HfSe (space group P63/mmc)
functional: DFT (PBEsol)
formation energy: -1.2 eV per atom

ordered Sn$_{0.5}$Ge$_{0.0625}$Si$_{0.4375}$ (space group P-4)
functional: DFT (PBEsol)
formation energy: 0.1 eV per atom

BaSrHfS4 (space group Cmmm)
functional: rVV10
remark: doubtful: it includes the strain energy of another functional's geometry
formation energy: -2.1 eV per atom

cubic LaTiO$_{3}$
functional: DFT (PBEsol)
formation energy: -3.3 eV per atom

HfWMn$_{4}$ (space group P-3m1)
functional: MACE-MPA-0 (machine-learned potential)
formation energy: -0.2 eV per atom

CO$_{2}$ (space group P4$_{2}$/mnm), initially P42/mnm
functional: r2SCAN meta-GGA
remark: doubtful: it includes the strain energy of another functional's geometry
formation energy: -1.4 eV per atom

Co$_{4}$In$_{3}$Sn$_{2}$Sb (space group P3m1)
functional: vdW-DF-C09
formation energy: 0.1 eV per atom

CaMnF6 (space group P312)
functional: DFT (PBEsol)
formation energy: -3.0 eV per atom

Ag$_{2}$HgSnS$_{2}$Te$_{2}$ (space group Aem2)
functional: PET-OMat-S (machine-learned potential)
formation energy: -0.2 eV per atom

IrCo (space group I4$_{1}$/amd)
functional: PET-OMat-S (machine-learned potential)
formation energy: 0.0 eV per atom

Cs2AgBr7 (space group I4/mmm)
functional: WC
remark: doubtful: it includes the strain energy of another functional's geometry
formation energy: -1.0 eV per atom

Ag$_{3}$CuS$_{2}$ (space group I4$_{1}$/a)
functional: PBEsol+D3(BJ)
remark: doubtful: it includes the strain energy of another functional's geometry
formation energy: 0.0 eV per atom

AlZr5C6 (space group C2/m)
functional: r2SCAN meta-GGA
formation energy: -0.7 eV per atom

TiPd7 (space group P-6m2)
functional: PET-OMat-S (machine-learned potential)
formation energy: -0.4 eV per atom

MnIr$_{2}$Al (space group P4/mmm)
functional: RPA@PBEsol
remark: doubtful: it includes the strain energy of another functional's geometry
formation energy: -0.6 eV per atom

La$_{2}$SbTe (space group Cmme)
functional: PET-MAD-S 1.6 (machine-learned potential)
formation energy: -1.7 eV per atom